Al3Au8Ca3 (space group C2/m, monoclinic)
functional: DFT-r2SCAN
remark: metallic, and in good metals electrons carry most of the heat
bulk modulus divided by modulus of rigidity: 2.92
vl: 3.29 km/s
transverse elastic wave velocity vt: 1.59 km/s
mean sound velocity vm: 1.79 km/s
Debye temp.: 196 K
minimum lattice thermal conductivity: 0.49 W m-1 K-1

ZrAu2Zn2 (space group Cmcm)
functional: DFT-r2SCAN
bare Drude plasma energy: 4.39 eV
minimum unscreened plasma energy over polarizations: 3.27 eV
lowest volume plasmon energy Ep: 12.67 eV
fraction of incident sunlight absorbed by an opaque specimen: 42 %
daylight transmission at 10 nm thickness: 24 %
width of the hyperbolic region: 0.00 eV

perovskite CeO3Sc
functional: r²SCAN+U
main component Vzz of the EFG tensor at Sc: 0.71 ×10²¹ V/m²
(Vxx − Vyy)/Vzz at the Sc site: 0.90
modulus of the scandium nuclear quadrupole coupling e²Qq/h: 3.79 MHz
highest Sc NQR frequency: 0.741 MHz

CaO8P2Si (space group P-3, trigonal)
functional: DFT-r2SCAN
electron DOS effective mass: 0.51 m_0
Nc at room temperature: 9.1e+18 cm⁻³
gap to the next-higher conduction band: 0.49 eV
effective mass of a hole (m*h): 2.8 m_0
density of states effective mass of holes: 6.3 m_0
effective density of states at the valence band edge at room temperature: 3.9e+20 cm⁻³

Cl8EuFe2 (space group P2/c, monoclinic)
functional: r²SCAN+U+rVV10
electron effective mass along the c axis: 5.7 m_0
electron effective mass along the b axis: 10 m_0

CaN6Re2Sr3 (space group P-3m1, trigonal)
functional: DFT-r2SCAN
ab-plane hole mass: 1.9 m_0
hole effective mass along the c axis: 1.8 m_0

AgSSeY (space group Cmm2, orthorhombic)
functional: DFT-r2SCAN
electron effective mass along the c axis: 0.27 m_0
electron effective mass along the b axis: 0.41 m_0
electron mass parallel to the a-axis: 0.95 m_0

Ba3Cu2Mg2P4 (space group P-3m1, trigonal)
functional: DFT-r2SCAN
r²SCAN energy gap without spin-orbit interaction: 0.28 eV

BaGa6Ni4 (space group P-6m2, hexagonal)
functional: DFT-r2SCAN
λ_dip (reflectance): 440 nm
R_min at the reflectivity dip: 44 %

AgCl3FK2 (space group Immm, orthorhombic)
functional: r²SCAN+rVV10
average Bader charge of K: 0.87 e
average Bader charge of Ag: 0.97 e
average Bader charge of Cl: -0.67 e
average Bader charge of F: -0.70 e

Ca2AuGa2 (space group C2/m)
functional: DFT-r2SCAN
average Bader charge of Ca: 1.37 e
average Bader charge of Au: -1.40 e
average Bader charge of Ga: -0.67 e

BaGaNi2 (space group P6_3/mmc, hexagonal)
functional: DFT-r2SCAN
number of 5p electrons per barium atom in filled states: 6.0
occupied Ba 5p band center relative to the Fermi level: -13.93 eV
number of 3d electrons per nickel atom in filled states: 9.0
occupied Ni 3d band center relative to the Fermi level: -1.74 eV
number of 4s electrons per gallium atom in filled states: 1.4
occupied Ga 4s band center relative to the Fermi level: -6.93 eV

Au6ScTi (space group Pmm2, orthorhombic)
functional: DFT-r2SCAN
average Bader charge of Sc: 1.73 e
average Bader charge of Ti: 1.60 e
average Bader charge of Au: -0.55 e

Al6MnTa6 (space group R-3m, rhombohedral)
functional: DFT-r2SCAN
main component Vzz of the EFG tensor at Mn: 0.64 ×10²¹ V/m²
(Vxx − Vyy)/Vzz at the Mn site: 0.25
modulus of the manganese nuclear quadrupole coupling e²Qq/h: 5.08 MHz
highest Mn NQR frequency: 1.51 MHz
main component Vzz of the EFG tensor at Al: -1.07 ×10²¹ V/m²
(Vxx − Vyy)/Vzz at the Al site: 0.71

Br8IrKTl2 (space group P2/m, monoclinic)
functional: r²SCAN+rVV10
ρ × λ (worst axis): 75.9 ×10⁻¹⁶ Ω m²

K2RuCl2F4 (space group C2/m)
functional: DFT-r2SCAN
number of 2p electrons per fluorine atom in filled states: 5.6
centre of gravity of the occupied F 2p states with respect to the top of the valence band: -4.55 eV

CoSc5Zn4 (space group P4/mmm, tetragonal)
functional: DFT-r2SCAN
imaginary part of the interband dielectric function at 0.5 eV: 32
imaginary part of the interband dielectric function at 0.75 eV: 13
imaginary part of the interband dielectric function at 1 eV: 12
imaginary part of the interband dielectric function at 1.25 eV: 12
imaginary part of the interband dielectric function at 1.5 eV: 14
imaginary part of the interband dielectric function at 2 eV: 14

HgI2Sn (space group R3m, rhombohedral)
functional: r²SCAN+rVV10 shifted to the HSE06 gap
calculated absorption threshold measured from the band-gap energy: 0.39 eV
photon energy hν at the 10 per micron onset of direct absorption: 2.84 eV
coefficient of direct absorption for 589 nm light: 0.61 per μm
limiting efficiency of a 0.5-micrometre-thick solar cell based on the direct absorption spectrum: 16.4 %

GaLaPt2 (space group Pnma, orthorhombic)
functional: DFT-r2SCAN
average QTAIM atomic volume of La: 20.7 Å^3
average QTAIM atomic volume of Pt: 24.6 Å^3
average QTAIM atomic volume of Ga: 13.4 Å^3

La2IrPt3Sn4 (space group P-4m2)
functional: DFT-r2SCAN
imaginary part of the interband dielectric function at 3 eV: 9.5
imaginary part of the interband dielectric function at 5 eV: 8.0

MnPd3Pt2 (space group Cmmm, orthorhombic)
functional: DFT-r2SCAN
G: 68.2 GPa
Young's modulus: 183 GPa
Poisson coefficient: 0.34
density: 14.2 g cm⁻³
bulk modulus: 196 GPa
universal anisotropy: 0.92

CaMoO4 (space group C2/m, monoclinic)
functional: r²SCAN shifted to the HSE06 gap
refractive index at 589 nm for light polarized at 35° to a: 1.86
b-axis refractive index at 589 nm: 1.88
n (λ = 589 nm, E at 49° to c): 1.90
experiment: CaMoO4 (powellite, I41/a): refractive index 1.967 (at 589 nm, in the basal plane)

Ca3N8Ta3Ti (space group R-3m, rhombohedral)
functional: DFT-r2SCAN
average Bader charge of Ca: 1.43 e
average Bader charge of Ti: 2.04 e
average Bader charge of Ta: 2.52 e
average Bader charge of N: -1.73 e

Co2NiCu (space group R-3m)
functional: DFT-r2SCAN
real dielectric function ε1(633 nm): -11
ε2 at 633 nm: 22